Computed values

ωB97M-V/SMD//B3LYP-D4 with no outer waters predicts that [La(C6H5O7)(OH)(H2O)5]− in water (square antiprismatic, singlet, ligand bound by 2 carboxyl O, protonated at alcohol O; ligand, in any protonation state: citrate) has a HOMO energy of -9.534 eV, a LUMO energy (may be a diffuse state) of 0.514 eV, a continuum solvation energy of -447.7 kJ/mol and a dipole moment (about the center of mass) of 19.87 D.
ωB97M-V/SMD//B3LYP-D4 with no outer waters gives [NbO(HSO4)(SO4)(H2O)3] in aqueous solution (pentagonal bipyramidal, singlet, ligand bound by 3 sulfuryl O, protonated at sulfuryl O; ligand, in any protonation state: sulfate) a HOMO energy of -11.034 eV, a LUMO energy (may be a diffuse state) of 0.343 eV, a continuum solvation energy of -300.1 kJ/mol and a dipole moment of 21.61 D.
ωB97M-V/SMD//B3LYP-D4 with no outer waters gives aqueous [WCl2(OH)2(H2O)2] (octahedral, triplet) a HOMO energy of -7.896 eV, a LUMO energy (may be a diffuse state) of 0.425 eV, a continuum solvation energy of -152.0 kJ/mol and a dipole moment of 11.54 D.
ωB97M-V/SMD//B3LYP-D4 with no outer waters gives [Ru(NO3)2(OH)(H2O)3] in aqueous solution (octahedral, doublet, ligand bound by 2 O; ligand, in any protonation state: nitrate) a HOMO energy of -9.457 eV, a LUMO energy (may be a diffuse state) of -0.913 eV, a continuum solvation energy of -151.4 kJ/mol and a dipole moment of 14.77 D.
ωB97M-V/SMD//B3LYP-D4 with no outer waters gives [Mn(C6H4O2)(OH)(H2O)2]− in water (distorted trigonal bipyramidal, sextet, ligand bound by 2 phenolic O; ligand, in any protonation state: catecholate) a HOMO energy of -6.825 eV, a LUMO energy (may be a diffuse state) of 0.693 eV, a continuum solvation energy of -364.5 kJ/mol and a dipole moment (about the center of mass) of 11.10 D.